Simulation summary

compound	symmetry	case	functional	remark	result
OH-terminated 4H-SiC(0001), one OH per outermost Si atom	-	ordered monolayer of the aminosilane C14H16F17NSi (O-H* + R-SiMe2(NMe2) → O-SiMe2R* + HNMe2, R = 1H,1H,2H,2H-perfluorodecyl), molecular coverage 3.05 nm⁻², 1 per periodic cell	rev-vdW-DF2	not checked against measurements; on the hexagonally stacked one of this polytype's two terraces; the reference surface relaxed to a lower form	reaction energy per molecule relative to the uncoated surface and gas-phase molecules (negative = favorable) -0.76 eV; monolayer formation energy per unit area from the uncoated surface and the gas (negative if favourable) -2.3 eV/nm²
the reaction Mo(NH3)Cp2* → Mo(NH2)Cp2* + H* on Mo/N-terminated β-Mo2N(001)	-	-	harmonic transition-state theory on r²SCAN+rVV10//rev-vdW-DF2	the same calculation in rev-vdW-DF2 missed its lab check on barriers; an adsorbate's ring lies on the surface, and has nearly left its metal	log10 of the forward rate constant in s⁻¹ at 200 °C 5.3; log10 of the forward rate constant in s⁻¹ at 300 °C 6.5; log10 of the forward rate constant in s⁻¹ at 400 °C 7.3; lg(k$_{rev}$/s⁻¹) at 300 °C, site-normalised, unit coverages 1.1
the reaction CCHCHCCHC* → CHCCHCHC* + C* on Mo/Si-terminated tetragonal MoSi2(110)	-	-	rev-vdW-DF2	this method missed its lab check	intrinsic activation energy of the surface step, from the adsorbed reactant 1.75 eV
amorphous In-Ga-Zn oxide (In:Ga:Zn = 1:3:6)	-	O atom (bonded to 1 In and 3 Zn; 3.37 Å from the defect) at an O vacancy holding one H (charge -1; as H on metal; the missing O was bonded to 1 Ga and 3 Zn; nearest metals Ga at 1.8 Å, Zn at 2.0 Å, Zn at 2.0 Å, Zn at 2.6 Å and In at 3.3 Å)	DFT-r2SCAN	such values missed their lab check; a learned potential made the glass; it may ionize in a larger cell; metals trap two of the electrons, and in HSE06 such forms are almost never as stable as charge +1; the sign means little, as η is near 1	nuclear quadrupole coupling constant C_Q of ¹⁷O -1.42 MHz; quadrupolar asymmetry parameter η$_Q$ 0.94
CH$_3$CH$_2$I on C$_6$H$_6$-precovered Mo(110) (1.7 C$_6$H$_6$/nm²)	-	1.75 nm² surface supercell	rev-vdW-DF2	this method missed its lab check on clean surfaces	adsorption energy E$_{ads}$ (negative = bound) -1.30 eV
near-interface V_O, monoclinic HfO$_2$(001) on amorphous SiO$_2$	-	0.6 Å into the a-SiO$_2$ from interface 1	HISS	one site in one model; the same calculation in HSE06 missed its lab check	(+2/0) charge transition level above the VBM of monoclinic HfO$_2$ 4.78 eV; (0/-1) charge transition level above the VBM of monoclinic HfO$_2$ 6.17 eV
gas-phase ion-pair formation e⁻ + SeMe(NiPr2) → SeMe⁻ + NiPr2⁺ (rearranged) + e⁻	-	-	r²SCAN-D4//ωB97X-D3(BJ)	not checked against measurements	0 K thermochemical limit for the reaction 4.82 eV
solid Pd(C8H5F3NO)2 (C8H5F3NO has SMILES [O-]C(=Cc1ccccn1)C(F)(F)F)	-	molecular solid, space group: P-1, formula units per primitive cell: 2	rev-vdW-DF2	-	lowest zone-center optical phonon frequency 16 cm⁻¹
a-InGaO (In:Ga = 1:2)	-	O atom (of a hydroxyl; neighbours In at 2.13 Å (which has 6 O), In at 2.19 Å (5 O), In at 2.30 Å (6 O); H at 1.000 Å; 1.0 Å from the defect) at interstitial H (charge +1; as a hydroxyl; nearest metals Ga at 2.5 Å, In at 2.6 Å, In at 2.6 Å, In at 2.9 Å and In at 2.9 Å)	r²SCAN with half a core hole	such values missed their lab check; a learned potential made the glass; includes a lasting rearrangement of the glass	O K-edge onset energy relative to that of the same atom in the defect-free cell 1.78 eV; ΔE$_{centroid}$ (O K-edge XAS, relative to the same atom without the defect) 1.86 eV
dissociative electron attachment to gas-phase Ni(CO)$_3$(PH$_3$) producing Ni(CO)$_2$(PH$_3$)⁻ and CO	-	-	CCSD(T)//ωB97X-D3(BJ)	not checked against measurements; some of this molecule's thresholds have a large triples correction	0 K thermochemical limit for the reaction 0.79 eV
cubic Y$_2$O$_3$	-	Hf$_\text{Y}$–N$_\text{O}$, charge -1, spin 1/2, on the Y site with 6 O at a mean 2.28 Å, about C1 symmetry, nucleus: Y with 6 O at 2.24 to 2.36 Å, 3.8 Å from the atom with the most spin	DFT-HSE06	hardly checked against measurements for such a metal; the orbital term is left out, and may be large; the isotropic part lacks core polarization	⁸⁹Y Fermi contact coupling a$_{iso}$ -28.2 MHz; axial component b of the ⁸⁹Y hyperfine tensor (where A∥ = a + 2b) -3.16 MHz
amorphous SiO$_2$ with 4.1 OH/nm²	-	reaction O-H* + O-Cu(hfac)* → (O)2Cu* + Hhfac (later ligand exchange; following O-H* + Cu(hfac)2 → O-Cu(hfac)* + Hhfac; the grafted Cu is bonded to one O and one OH of the surface), surface cell area 1.45 nm²	transition-state theory on ωB97M-V//r²SCAN+rVV10	r2SCAN+rVV10 missed its lab check on barriers; a higher saddle may lie on the way; a lower path may exist; may be largely strain; one patch of a glass that a learned potential made; the products lie above the transition state	log10 of the rate constant in s⁻¹ at 100 °C -4.5; log10 of the rate constant in s⁻¹ at 200 °C -0.9; log10 of the rate constant in s⁻¹ at 300 °C 1.5; log10 of the rate constant in s⁻¹ at 400 °C 3.2
a-Hf$_2$Si$_2$O$_5$N$_2$	-	reaction Hf-O + HCl → Hf-Cl + H-O of one molecule with one Hf-O bond, one representative site, d(Hf–O) = 1.97 Å, ∠Hf–O–Hf = 132°, attacked Hf bound to 4 O + 2 N, leaving O to 2 Hf	rev-vdW-DF2 on r²SCAN+rVV10 geometries	the same calculation in r2SCAN+rVV10 missed its lab check on reaction energies; a learned potential made the glass; other bonds change too; the search is unsure in glasses with a metal; the molecule falls apart with no barrier; the attacked bond doesn't fully break	net reaction energy E$_{rxn}$ (reference: molecule in vacuum and empty glass matrix, negative values favorable) 0.41 eV
ZnO in the flat-layer P6_3/mmc-type hexagonal structure (planarity imposed), cation sites 8.33% occupied by Al and 4.17% vacant for charge neutrality	-	zero stress, one Zn$_{42}$Al$_4$O$_{48}$ special quasirandom structure (SQS)	r²SCAN+rVV10	-	V per cation 21.99 Å^3; c-to-a ratio 1.294
amorphous indium gallium zinc oxide with an atomic ratio of In:Ga:Zn = 4:2:3	-	H atom (neighbours Zn at 1.58 Å (which has 3 O), In at 2.01 Å (5 O); nearest O at 2.60 and 2.69 Å) at interstitial H (charge -1; as H on metal; nearest metals Zn at 1.6 Å, In at 2.0 Å, Zn at 2.7 Å, Zn at 2.8 Å and Zn at 3.1 Å)	DFT-r2SCAN	such values missed their lab check, which had only other elements; a learned potential made the glass; usually not the lowest form at this charge; includes a lasting rearrangement of the glass	C_Q(²H) 0.068 MHz; quadrupolar asymmetry parameter η$_Q$ 0.34
Pt(111), with a quarter layer of O in fcc hollows (2×2)	-	surface Pt atom (bonded to 9 Pt, and to C of the adsorbate; 1.0 Å below the adsorbate-free surface's top heavy atom; one of 2 alike) beside the adsorbed product of the step Ru(dmbd)(CO)3 → C9H9O3Ru* + H* (Ru(dmbd)(CO)3 dissociates at a C-H bond of one of the diene's methyls; dmbd = 2,3-dimethylbutadiene), coverage 0.94 per nm²	RPBE ΔSCF on r²SCAN+rVV10 geometries	its lab check passed, but had no case like this; the program warned about the relaxation's electronic state; the product may have lower forms	Pt 4f7/2 binding energy (referenced to the Fermi level, calibrated to one measured line) 71.28 eV; Pt 4f7/2 chemical shift referenced to the substrate's own Pt 4f7/2 line 0.21 eV
zinc-blende ZnS	-	Na$_\text{Zn}$ defect, charge -1, atom: S with 3 Zn at 2.28 Å and 1 Na at 2.55 Å, 2.6 Å from the defect	PBEsol ΔSCF on r²SCAN geometries	such values missed their lab check, which had only other elements	binding-energy shift of the S 2p photoemission peak from its position in the defect-free material -0.96 eV
a-GeSe	-	reaction Ge-Ge + HF → Ge-F + H-Ge of one molecule with one Ge-Ge bond, scissile homonuclear Ge–Ge bond of 2.62 Å, picked for low TS energy, attacked Ge bound to 2 Se and 2 Ge, leaving Ge bound to 1 Se and 2 Ge at angles of 81° and 101° to the bond	transition-state theory on r²SCAN+rVV10	not checked against measurements; a learned potential made the glass; other bonds change too; no tunnelling or back reaction	common logarithm of the preexponential factor A in s⁻¹ (T = 25 °C, zero-point contribution included) 14.6; log10 rate coefficient (s⁻¹, molecule already at the bond, 400 °C) 8.7; reaction rate per bond at 400 °C in equilibrium with a gas reservoir at 1 bar (log10 of the value in s⁻¹) -0.4; common logarithm of the preexponential factor A in s⁻¹ (T = 400 °C, zero-point contribution included) 13.8; log10 rate coefficient (s⁻¹, molecule already at the bond, 900 °C) 10.6; reaction rate per bond at 900 °C in equilibrium with a gas reservoir at 1 bar (log10 of the value in s⁻¹) 2.4
ZnO	P63mc	wurtzite structure, in uniaxial strain normal to (11-20), lateral lattice held	DFT-r2SCAN	-	σ$_{true}$ (tension, ε = 18%) 26.3 GPa
a-InGaO (In:Ga = 1:1)	-	In atom (bonded to 6 O; 3.41 Å from the defect) at interstitial H (charge +1; as a hydroxyl; nearest metals In at 2.6 Å, In at 2.6 Å, In at 3.0 Å, In at 3.4 Å and In at 3.4 Å)	DFT-r2SCAN	such values missed their lab check, which had only other elements; a learned potential made the glass	C_Q (e²qQ/h) of ¹¹⁵In 240 MHz; quadrupolar asymmetry parameter η$_Q$ 0.40
amorphous indium gallium zinc oxide with an atomic ratio of In:Ga:Zn = 3:2:1	-	O atom (bonded to 2 In and 2 Ga; 3.22 Å from the defect) at an O vacancy holding two H (charge 0; as two H on metals; the missing O was bonded to 1 In and 2 Ga; nearest metals Ga at 2.1 Å, In at 2.1 Å, Ga at 2.4 Å, Ga at 3.2 Å and In at 3.7 Å)	DFT-r2SCAN	not checked against measurements; a learned potential made the glass; with the core hole its sign may differ	O 1s binding energy shift in the initial-state approximation, relative to the O mean in the pristine film 0.41 eV; defect-induced initial-state shift in the O 1s binding energy of the same atom 0.02 eV
c-Si	-	Ga$_\text{Si}$–Co$_\text{i}$, charge 0, spin 1, about C3v symmetry, nucleus: Co with 1 Ga at 2.43 Å and 9 Si at 2.45 to 2.76 Å, part of the defect and with the most spin	PBEsol on HSE06 geometries	-	net unpaired spin inside the atomic Voronoi polyhedron 1.311 electrons
(100) surface of HfF$_4$	-	ligand transfer F* + BCl3 → Cl* + BFCl2, which hands Cl to a top Hf atom (originally bonded to 6 F; already with 2 Cl in place of as many F), surface unit cell of 1.52 nm²	r²SCAN+rVV10	not checked against measurements	adsorption energy before reaction (negative if bound) -0.32 eV
reaction SiCH3* → CH3* + Si* on Si-terminated IrSi(011) (axes b < a < c) precovered with 12.7 Si per nm²	-	1.57 nm² surface supercell	optB88-vdW//rev-vdW-DF2	not checked against measurements; the surface itself rearranges	reaction energy with each species adsorbed separately -0.26 eV